Calculated properties

RhTe2 in Pnnm, No. 58 by r2SCAN+rVV10 → total magnetic moment per atom 0.00 μB per atom
LaY2Mg in R-3m by DFT (r2SCAN) → total magnetic moment per atom 0.00 μB per atom
BaGeSb2 in I-42d, No. 122 by HSE06+D3 → total magnetic moment per atom 0.00 μB per atom
Bi2CO3F4 in Ama2, No. 40 by rev-vdW-DF2 → total magnetic moment per atom 0.00 μB per atom
BaGe2O5 in Cmce, No. 64 by DFT (r2SCAN) → total magnetic moment per atom 0.00 μB per atom
InTi4C3 in P63/mmc, No. 194 by DFT (r2SCAN) → total magnetic moment per atom 0.00 μB per atom
Pt3Ge2Sb in P21, No. 4 by DFT (r2SCAN) → total magnetic moment per atom 0.00 μB per atom
HgCl2 in P42/mnm by DFT (r2SCAN) → total magnetic moment per atom 0.00 μB per atom
VZr11O24 in P1, No. 1 by r2SCAN+U (remark: the magnetic order is undecided) → total magnetic moment per atom 0.03 μB per atom
BiYCaTe2 in P4/nmm, No. 129 by r2SCAN+rVV10 → total magnetic moment per atom 0.00 μB per atom
ordered In0.5Al0.5O in Fd-3m, No. 227 by DFT (r2SCAN) → total magnetic moment per atom 0.00 μB per atom
AlSc3H in Pm-3m, No. 221 by DFT (r2SCAN) → total magnetic moment per atom 0.49 μB per atom
SnCaLi in P-6m2, No. 187 by DFT (r2SCAN) → total magnetic moment per atom 0.00 μB per atom
Mn2TaAl in Fm-3m by DFT (r2SCAN) → total magnetic moment per atom 1.15 μB per atom
Ti4BeZn3Cs8O16 in P1, No. 1 by DFT (r2SCAN) → total magnetic moment per atom 0.00 μB per atom
Si3O6S in Cm, No. 8 by r2SCAN+rVV10 → total magnetic moment per atom 0.00 μB per atom
MoTiMgO6 in P3, No. 143 by r2SCANh → total magnetic moment per atom 0.00 μB per atom
BeGaAsTe in P3m1 by HSEsol → total magnetic moment per atom 0.00 μB per atom
ordered Sr0.5Ca0.5CoN in P-4m2, No. 115 by DFT (r2SCAN) → total magnetic moment per atom 0.00 μB per atom
Pt2IrLaSi in P4mm, No. 99 by DFT (r2SCAN) → total magnetic moment per atom 0.00 μB per atom
PtCoNaO4 in Imma, No. 74 by DFT (r2SCAN) → total magnetic moment per atom 0.00 μB per atom
NaH in P63/mmc, No. 194 by DFT (r2SCAN) → total magnetic moment per atom 0.00 μB per atom
Bi17As2 in R3m, No. 160 by r2SCAN+rVV10 → total magnetic moment per atom 0.00 μB per atom
WTmB4 in Pbam, No. 55 by hybrid DFT (HSE06) (remark: 4f moments left out) → total magnetic moment per atom 0.00 μB per atom
Bi3BaO4SeI in Pm, No. 6 by DFT (r2SCAN) → total magnetic moment per atom 0.00 μB per atom
Ir2RhNi2 in C2/m, No. 12 by r2SCAN+rVV10 → total magnetic moment per atom 0.00 μB per atom
NiBaO3 in P63cm, No. 185 by hybrid DFT (HSE06) → total magnetic moment per atom 0.00 μB per atom
MgZn2As2 in P-3m1 by DFT (r2SCAN) → total magnetic moment per atom 0.00 μB per atom
CdI2-type HfSe2 by r2SCAN+rVV10 → total magnetic moment per atom 0.00 μB per atom
Be4Si11H21 in P-1, No. 2 by DFT (r2SCAN) → total magnetic moment per atom 0.00 μB per atom
NiCo7Fe8 in P4/mmm, No. 123 by DFT (r2SCAN) → total magnetic moment per atom 2.35 μB per atom
AcAs in Fm-3m, No. 225 by hybrid DFT (HSE06) → total magnetic moment per atom 0.00 μB per atom